Simulation summary

Cu2CdSnSeS3 in Cm was studied in r2SCAN, where its electron mass (normal to the ab plane) equals 0.075 m_e, its electron mass (along a) equals 0.092 m_e and its electron mass (along b) equals 0.097 m_e.
LiInBr4 in P-42c was studied in r²SCAN+rVV10, where its electron effective mass equals 0.52 electron masses.
TlPdF6 in P-1 was studied in r2SCAN, where its volume equals 14.2 Å³ per atom.
Within r2SCAN, BaPd2Sb2 in P4/nmm is found to have a permittivity at 633 nm (ε1) of -5.5 and a permittivity at 633 nm (ε2) of 8.3.
C8H16N2O4 in P2_1 was studied in r²SCAN with spin–orbit coupling, where its valence spin splitting equals 2 meV and its conduction spin splitting equals 0.00 meV.
YFePd6 in P4/mmm was studied in r2SCAN, where its colour CIELAB (L*) equals 77, its colour CIELAB (a*) equals 0.00, its colour CIELAB (b*) equals -6 and its colour CIELAB (C*) equals 6.
Within r2SCAN, CaAuGa in P-6m2 is found to have a reflectance (450 nm) of 56 %, a reflectance (550 nm) of 52 %, a reflectance (633 nm) of 73 % and a reflectance (650 nm) of 73 %.
Within r2SCAN, AuGe2SiP4 in Fmm2 is found to have an interband ε2 (3 eV) of 15 and an interband ε2 (5 eV) of 11.